With r²SCAN, we obtain for Co7NiSi16 (Fm-3m) a shear modulus of elasticity of 82 GPa and a Young's modulus E of 217 GPa. Calculations on padmaite (BiPdSe) with r2SCAN+rVV10 yield a total magnetic moment per atom of 0.00 μB per atom. With r2SCAN+rVV10, we obtain for PbHgSe (Cmme) a ratio of the second-largest to the largest principal plasma energy of 0.93, a planar-surface α_s of 54 %, a light transmittance τ_v of a layer of thickness 200 nm under daylight illumination of 0.00 %, a −ε_1/ε_2 at 555 nm of 0.00, a R at 555 nm of 48 % and a difference in %R between polarizations (λ = 555 nm) of 8 points. Calculations on NaCaBiF6 (P3) (wavelength: 355, thickness: 2000, diameter: 80, bias: 5, gap: HSE06, bands: semilocal, hole mobility: 0.5) with a photodiode's simulation (drift-diffusion from r2SCAN and HSE06, with an input set by hand) (remark: with an input set by hand) yield a quantum efficiency η at λ = 355 nm of 0.00 % and a η × f_3dB of 0.00 GHz. Calculations on Sb8Te3 (R-3m) with r2SCAN+D4 yield a computed energy gap of 0.00 eV. With GGA-PBEsol, we obtain for the Nb3Pd (113) surface (Cmmm) a surface formation energy of 2.41 J m-2. With Boltzmann equation in r2SCAN+rVV10, we obtain for GaAl4Sb5 (Imm2) a wave-like tunneling fraction of the lattice thermal conductivity at 300 K from r2SCAN with van der Waals corrections of 0.46 %, a κ_L,max/κ_L,min at 300 K (r2SCAN, BTE) of 1.28, a lowest directional κ_L at 300 K (r2SCAN, phonon BTE) of 32.62 W/m·K, a mean phonon Γ/ω (r2SCAN+vdW, 300 K) of 0.3 % and an average lattice thermal conductivity at 300 K from the Boltzmann transport equation with r2SCAN of 37.02 W/m·K. Calculations on PbTe2 (R-3m) with optB86b-vdW yield a volume of 32.9 A^3/atom. Calculations on Li3BO3 (P21/c) with r²SCAN yield an optical dielectric constant calculated with r2SCAN of 2.54. With r²SCAN, we obtain for the SnSi2O6 (11-1) surface (C2/c) a surface formation energy of 1.13 J m-2. With Boltzmann transport with scattering in proportion to the density of states (r2SCAN's bands fitted to HSE06's, without spin-orbit coupling), we obtain for Ca6Sn2NF (Fm-3m) (temperature: 600, bands: hse06, doping: 19) a thermopower at n = 10¹⁹ cm⁻³ and T = 600 K with a scattering rate proportional to the density of states of -187 uV/K and a p-type Seebeck coefficient S (10¹⁹ cm⁻³, 600 K, DOS-proportional scattering) of 256 uV/K. Calculations on the Sc6Co2In (010) surface (Immm) with r²SCAN yield a work function φ of 2.82 eV. With r²SCAN, we obtain for Ta2Ge (Pnma) a ΔH_f of -0.38 eV/atom. Calculations on Cu2ZnSiTe3S (Cm) (temperature: 300, mass of: Te, mass: 79.0) with Boltzmann equation in r2SCAN, with Te's mass set to 79 yield an average lattice thermal conductivity at 300 K (BTE, r2SCAN) with the atomic mass of one element changed of 5.70 W/m·K, a lattice thermal conductivity along the most conductive direction at 300 K (BTE, r2SCAN, atomic mass of one element changed) of 5.97 W/m·K, a r2SCAN BTE phonon thermal conductivity κ_ph in the direction of poorest heat conduction at 300 K, with one element assigned a different mass of 5.39 W/m·K, a lattice thermal conductivity anisotropy κ_max/κ_min at 300 K with one element's mass changed (BTE, r2SCAN) of 1.11, an orientationally averaged lattice thermal conductivity κ_l at 300 K with monoisotopic elements and mass substitution on one species (Peierls–Boltzmann equation, r2SCAN) of 5.76 W/m·K and an average frequency-normalised phonon broadening at 300 K from Boltzmann transport in r2SCAN with a modified mass for one element of 2.04 %. Calculations on Cd2Ge2As3P (C2) with r²SCAN yield a volume of 24.6 A^3/atom. Calculations on Tl2Hg3Te4 (C2/c) with r2SCAN+rVV10 yield a shear modulus of elasticity of 13 GPa and a Young's modulus E of 32 GPa. With G0W0@r2SCAN, we obtain for Sc3Te2S2 (C2/m) a G0W0 quasiparticle lifetime of electrons 2 eV above the Fermi level of 2.2 fs, a λ_IMFP of electrons at an energy of 2 eV (G0W0) of 0.4 nm, a λ_IMFP of electrons at an energy of 5 eV (G0W0) of 0.7 nm, a G0W0 hole lifetime at 2 eV of 9.5 fs and an inelastic mean free path (IMFP) of 2 eV holes from G₀W₀ of 3.08 nm. With r²SCAN, we obtain for LiCaZn (C2/m) a density of 2.67 g cm⁻³, an energy relative to competing phases of 18 meV atom⁻¹, an E_coh per atom of 1.86 eV/atom and an electronic DOS g(E_F) of 0.67 per eV per atom. With r2SCAN+rVV10, we obtain for the Ag2CuAsS4 (032) surface (Pc) (remark: perhaps lowered by a distortion) a surface formation energy of 0.38 J m-2. Calculations on the (011) surface of Zn2GeO4 (Pnma) with r²SCAN yield a surface formation energy of 0.84 J m-2. With HSE, we obtain for double perovskite Cs2NaHoCl6 (remark: 4f levels left out) a computed energy gap of 6.65 eV. Calculations on Ti3AsN (Cmcm) with r²SCAN yield a total magnetic moment per atom of 0.00 μB per atom. With r²SCAN, we obtain for Ta5Mo (P4/mmm) a r²SCAN fraction of the positive part of CTE(300 K) compensated by modes with γ_i < 0 of 0.00 %, a r2SCAN full-QHA average linear CTE at 300 K of 6.6 10⁻⁶/K and a Young's modulus times the square of the r2SCAN mean linear thermal expansion coefficient at 300 K of 6.94 J/(m³ K²). Calculations on Y2Mn5Co12 (R-3m) (wavelength: 633, thickness: 10) with r2SCAN, from the optical spectrum yield a Drude plasma frequency of 2.95 eV. With GGA-PBEsol, we obtain for CaTaN2 (R-3m) a volume of 11.8 A^3/atom. Calculations on Na5Cu3(HAsO4)(AsO4)3 (P1) with r2SCAN+U yield a wavenumber of the most intense infrared absorption band of 1778 1/cm, a band strength A of the most intense infrared absorption of 6212 km/mol per formula unit, a ΣI_IR/V (all modes) of 56.07 km/mol per Å³, a relative contribution of the strongest band to the total infrared intensity of 31 % and a highest Γ-point phonon frequency without LO–TO splitting of 1778 1/cm. Calculations on MgCrP2O7 (C2) with HSE06, of the electrons alone, at long wavelengths yield a refractive index (RI) of 1.672 and a birefringence Δn of 0.014. With r2SCAN+U, we obtain for NiTcSb2O6 (C2/c) a computed smallest direct gap of 1.47 eV. With r2SCAN with the gap of HSE06, with independent particles, we obtain for CdGa4P4S (R3m) a max. principal RI (λ = 1550 nm) of 2.90. Calculations on ordered Ge0.125Si0.875 (R-3m) with G0W0@r2SCAN (with r2SCAN's spin-orbit coupling added) yield a computed smallest direct gap from G0W0 with spin-orbit coupling of 1.23 eV and a computed difference between the direct and fundamental band gaps (G0W0+SOC) of 0.00 eV. With r²SCAN, we obtain for GaTa4Se8 (F-43m) a hyperbolic bandwidth of 0.00 eV, a C*_ab of 3, a L* of 65, an a* value of 3, a CIELAB b* of 2 and a lowest principal plasma energy of 1.29 eV. With HSE, we obtain for Bi3AsTe6 (R3m) a computed energy gap of 0.79 eV.